Simulation summary

Q: What does DFT (LDA) give for ScYS3 (R3c)?
A: The volume per atom is 21.8 A^3/atom.

Q: What does PBEsol+DMFT give for Ba2V2Se2OF2 (I4/mmm) (-1.5% uniaxial strain along [100]) (remark: not the ground state)?
A: The computed band gap is 1.57 eV.

Q: What does r2SCAN+D3(BJ) give for CBrN (Pmmn) (at 6 GPa)?
A: The volume per atom is 16.5 A^3/atom.

In experiments on unstrained CdS (P63mc), the band gap is 2.45 eV (298 K).
Q: What does PBEsol+D3(BJ)+SOC give for wurtzite CdS (P63mc) (+1.5% uniaxial strain along [1-100])?
A: The computed smallest direct gap is 0.989 eV.

Q: What does DFT-PBEsol give for MgYCu2 (P4/mmm)?
A: The volume per atom is 17.7 A^3/atom.

Q: What does r2SCAN50 give for PbGe2SeTe2 (P3m1) (remark: doubtful: the k-mesh, or the interpolation on it, may be too coarse)?
A: The computed band gap is 2.20 eV.

Task: estimate the DFT-PBEsol result for CaCuBN (P4/nmm).
Answer: bulk modulus B 122 GPa

Q: What does DFT (r2SCAN) give for BaSrLaHfO6 (Cm)?
A: The average distance between Ba and its 5 nearest neighbours is 2.742 Å and the average distance between Sr and its 5 nearest neighbours is 2.579 Å.

Task: estimate the hybrid DFT (HSE06) result for Ir5Si (Cmmm) (remark: without LO-TO splitting).
Answer: maximum zone-center phonon frequency (no LO-TO splitting) 267 cm^-1

Q: What does MGGAC give for SnC2N2O2 (P-1)?
A: The computed smallest direct gap is 4.135 eV.

Task: estimate the GAM result for Al5P2AsSb2 (I-4m2) (remark: doubtful).
Answer: harmonic average of the effective mass of holes over crystal directions 0.274 m₀

Q: What does DFT (LDA) give for Cr4Ga (I4/m) (remark: without LO-TO splitting)?
A: The maximum zone-center phonon frequency (no LO-TO splitting) is 351 cm^-1.

Task: estimate the r2SCAN+D3(BJ) result for CuSeO3 (P-1) (remark: not the ground state).
Answer: lowest zone-center optical phonon frequency (negative if imaginary) 89.60 cm^-1

Q: What does r2SCAN+rVV10 give for ScCoNiB2 (I-4m2) (on the lattice of YCoNiB2)?
A: The c-axis resistivity scaling figure of merit (ρ0λ) is 8.963 10⁻¹⁶ Ω m².

Task: estimate the DFT (r2SCAN) result for NbCu3 (P4/nmm) (on the lattice of NbAu3).
Answer: lowest zone-center optical phonon frequency (negative if imaginary) 35.04 cm^-1

Q: What does DFT (LDA) give for Mg2RuInGa2 (C2/m) (remark: doubtful: it includes the strain energy of another functional's geometry)?
A: The formation energy referenced to the R-3m phases of Mg2RuGa3 and Mg2RuIn3 is 15.51 meV atom⁻¹.